First-principles data

RPBE//rev-vdW-DF2 predicts that HCHO* → HCO* + H* on Rh(100) has a forward activation barrier from the adsorbed reactant of 0.11 eV and an apparent activation barrier, referenced to the gas-phase reactant of -0.53 eV.

r2SCAN+rVV10//rev-vdW-DF2 gives the reaction SiH3Cl* → SiH2Cl* + H* on Co/Si-terminated CoSi(100) precovered with 1.9 (EtCp) per nm² (1.56 nm² cell) (remark: the same calculation in rev-vdW-DF2 missed its lab check on clean surfaces' barriers; it may split as it lands; the slab's lower magnetic state isn't used) a forward activation barrier from the adsorbed reactant of 0.51 eV.

optB88-vdW//rev-vdW-DF2 predicts that dissociation of adsorbed SiHBr3 into SiBr3* and H* on Si-terminated Mo5Si3(110) (remark: the same calculation in rev-vdW-DF2 missed its lab check; the saddle is mainly another motion than the bond's breaking) has a forward activation barrier from the adsorbed reactant of 0.10 eV and an apparent activation barrier, referenced to the gas-phase reactant of -0.53 eV.

r2SCAN+rVV10//rev-vdW-DF2 predicts that the reaction CHNH2* → NH2* + CH* on Al-terminated NiAl(100) (remark: the same calculation in rev-vdW-DF2 missed its lab check) has a forward activation barrier from the adsorbed reactant of 0.94 eV.

r2SCAN+rVV10//rev-vdW-DF2 predicts that CHC(a) → CH(a) + C(a), Ni2Al3(10-11), Al termination (remark: the same calculation in rev-vdW-DF2 missed its lab check) has a forward activation barrier from the adsorbed reactant of 1.39 eV.

r2SCAN+rVV10//rev-vdW-DF2 predicts that the dissociation step *Ru(CO)5 → *Ru(CO)4 + *CO on H/Ru(0001) with 10.1 H atoms per nm² already on the surface (1.59 nm² surface supercell) (remark: the same calculation in rev-vdW-DF2 missed its lab check on clean surfaces' barriers; a ligand is bound by another atom than usual; an adsorbed state may be short-lived; it may split as it lands; the search may have missed a lower arrangement of the layer) has a forward activation barrier from the adsorbed reactant of 0.46 eV.

r2SCAN+rVV10//rev-vdW-DF2 gives the dissociation of adsorbed HCOOH to adsorbed HCO and OH on the Ir(211) surface with CO preadsorbed at a coverage of 9.1 nm⁻² (1.09 nm² surface supercell) (remark: the same calculation in rev-vdW-DF2 missed its lab check on clean surfaces' barriers) a forward activation barrier from the adsorbed reactant of 1.28 eV, a transition-state energy relative to the separately adsorbed products of 0.77 eV, an apparent activation barrier, referenced to the gas-phase reactant of 0.39 eV and a transition-state energy relative to that on the clean surface, both referenced to the gas phase of 1.28 eV.

optB88-vdW//rev-vdW-DF2 predicts that the reaction HfCp2N* → HfCp2* + N* on Hf/N-terminated HfN(100) (remark: the same calculation in rev-vdW-DF2 missed its lab check; an adsorbate's ring lies on the surface, and has nearly left its metal; the barrier may be far too high, as the path may not begin at the reactant's lowest pose) has a forward activation barrier from the adsorbed reactant of 2.70 eV.

RPBE//rev-vdW-DF2 gives the decomposition of chemisorbed or physisorbed AlH3Cl to surface-bound AlH3 and Cl on Al/Ru-terminated RuAl(110) (remark: the saddle is mainly another motion than the bond's breaking) a forward activation barrier from the adsorbed reactant of 0.17 eV.

optB88-vdW//rev-vdW-DF2 predicts that decomposition of adsorbed Pt(CH2CHCH2)2 to adsorbed Pt(CH2CHCH2) and adsorbed CH2CHCH2 on the Pt(111) surface (remark: the same calculation in rev-vdW-DF2 missed its lab check) has a forward activation barrier from the adsorbed reactant of 0.53 eV and an apparent activation barrier, referenced to the gas-phase reactant of -2.76 eV.

rev-vdW-DF2 gives the reaction HCHO* → CH2* + O* on Si-terminated HfSi(210) (axes b < c < a) (remark: this method missed its lab check) a forward activation barrier from the adsorbed reactant of 0.80 eV and an apparent activation barrier, referenced to the gas-phase reactant of -1.10 eV.

RPBE//rev-vdW-DF2 gives CH3CH(CH2)NCHCH(ads) → CH3CH(CH)NCHCH(ads) + H(ads) on NiSi(010) (Ni/Si termination, b < a < c) a forward activation barrier from the adsorbed reactant of 1.37 eV.

RPBE//rev-vdW-DF2 predicts that SiH2Cl2* dissociation to SiHCl2* + H* on the (10-12) face of Si-terminated NbSi2 carrying 3.9 N(CH3)2 per nm² (1.53 nm² surface supercell) (remark: an adsorbed state may be short-lived; it may split as it lands; the surface itself rearranges; the layer rearranges into a higher form than its reference, and a lower one may exist; getting through the layer probably has a higher barrier; the reactant is unbound in this method, so this means little) has a forward activation barrier from the adsorbed reactant of 1.01 eV.

optB88-vdW//rev-vdW-DF2 predicts that the dissociation of adsorbed CH3CH(CH3)OH into adsorbed CH3CH(CH2)OH and H on Mo(110) at an EtCp precoverage of 2.3 nm⁻² (1.75 nm² surface supercell) (remark: the same calculation in rev-vdW-DF2 missed its lab check on clean surfaces' barriers) has a forward activation barrier from the adsorbed reactant of 1.10 eV and an apparent activation barrier, referenced to the gas-phase reactant of 0.34 eV.

RPBE//rev-vdW-DF2 gives the decomposition of chemisorbed or physisorbed PH2 to surface-bound PH and H on Co/Si-terminated CoSi2(110) a forward activation barrier from the adsorbed reactant of 0.42 eV.

r2SCAN+rVV10//rev-vdW-DF2 gives the reaction Ti(N(CH3)2)3(Cp)* → Ti(cyclo[CCHCHCHCH])(N(CH3)2)3* + H* on Si-terminated C54-TiSi2(111) precovered with 4.4 I per nm² (1.82 nm² cell) (remark: the same calculation in rev-vdW-DF2 missed its lab check on clean surfaces' barriers; the layer rearranges into a higher form than its reference, and a lower one may exist) a forward activation barrier from the adsorbed reactant of 1.13 eV and an apparent activation barrier, referenced to the gas-phase reactant of 0.53 eV.

optB88-vdW//rev-vdW-DF2 gives bond cleavage in CH3NC(CH3)NCH2* yielding CH3NC(CH3)N* and CH2* on the Sc/Si-terminated (010) facet of ScSi (axes chosen so that c < a < b) (remark: the same calculation in rev-vdW-DF2 missed its lab check) a forward activation barrier from the adsorbed reactant of 1.22 eV and an apparent activation barrier, referenced to the gas-phase reactant of -2.22 eV.

r2SCAN+rVV10//rev-vdW-DF2 gives the reaction cyclo[CCCHCHCH]* → CHCHCHCC* on Al/Cu-terminated η2-CuAl(001) (axes b < c < a) (remark: the same calculation in rev-vdW-DF2 missed its lab check) a forward activation barrier from the adsorbed reactant of 1.86 eV.

RPBE//rev-vdW-DF2 predicts that RhF6* scission to RhF5* + F* on Si-terminated RhSi (011) (MnP structure type, axis convention b < a < c) precovered by 20.2 Rh nm⁻² (1.58 nm² surface supercell) (remark: an adsorbed state may be short-lived) has a forward activation barrier from the adsorbed reactant of 0.36 eV.

RPBE//rev-vdW-DF2 predicts that the reaction WOF4* → WOF3* + F* on Si-terminated tetragonal WSi2(112) precovered with 14.5 Si per nm² (1.24 nm² cell) (remark: an adsorbed state may be short-lived; the search may have missed a lower arrangement of the layer) has a forward activation barrier from the adsorbed reactant of 0.53 eV.

r2SCAN+rVV10//rev-vdW-DF2 predicts that the reaction C6H6* → cyclo[CCHCHCHCHCH]* + H* on Si-terminated Mo3Si(110) precovered with 17.7 Si per nm² (1.35 nm² surface supercell) (remark: the same calculation in rev-vdW-DF2 missed its lab check on clean surfaces' barriers; the search may have missed a lower arrangement of the layer) has a forward activation barrier from the adsorbed reactant of 0.98 eV, an apparent activation barrier, referenced to the gas-phase reactant of 0.33 eV and a transition-state energy relative to that on the clean surface, both referenced to the gas phase of -0.20 eV.

rev-vdW-DF2 gives the reaction CH2C* → CH2* + C* on Al-terminated D023-ZrAl3(110) (remark: this method missed its lab check) a forward activation barrier from the adsorbed reactant of 1.62 eV.

r2SCAN+rVV10//rev-vdW-DF2 predicts that the reaction RuCl2(CO)3* → RuCl(CO)3* + Cl* on Ru/Si-terminated CsCl-type RuSi(110) precovered with 5.1 Cl per nm² (0.97 nm² cell) (remark: the same calculation in rev-vdW-DF2 missed its lab check on clean surfaces' barriers; the surface itself rearranges; an adsorbed state may be short-lived; the layer rearranges into a higher form than its reference, and a lower one may exist) has a forward activation barrier from the adsorbed reactant of 0.16 eV.

rev-vdW-DF2 predicts that the reaction Mo(PF3)* → Mo* + PF3* on Si-terminated hexagonal MoSi2(10-11) (remark: this method missed its lab check; only an estimate, as no saddle converged) has a forward activation barrier from the adsorbed reactant of 1.17 eV.

optB88-vdW//rev-vdW-DF2 gives the reaction Mo((CH3)3CNH)((CH3)3CN)(NH)* → Mo((CH3)3CNH)((CH3)3CN)N* + H* on Mo/N-terminated β-Mo2N(001) (remark: the same calculation in rev-vdW-DF2 missed its lab check) a forward activation barrier from the adsorbed reactant of 0.93 eV.

r2SCAN+rVV10//rev-vdW-DF2 predicts that the reaction SiH3Cl* → SiH3* + Cl* on Si-terminated NiSi2(111) precovered with 9.5 Cl per nm² (1.15 nm² cell) (remark: the same calculation in rev-vdW-DF2 missed its lab check on clean surfaces' barriers; the surface itself rearranges; the layer rearranges into a higher form than its reference, and a lower one may exist) has a forward activation barrier from the adsorbed reactant of 3.34 eV, a transition-state energy relative to the separately adsorbed products of 2.02 eV and an apparent activation barrier, referenced to the gas-phase reactant of 3.09 eV.

rev-vdW-DF2 gives the reaction RhCl3* → RhCl2* + Cl* on Al/Rh-terminated RhAl(110) precovered with 5.9 Cl per nm² (1.01 nm² cell) (remark: this method missed its lab check on clean surfaces' barriers; an adsorbed state may be short-lived; the saddle has no imaginary mode on a rigid slab) a forward activation barrier from the adsorbed reactant of 0.06 eV.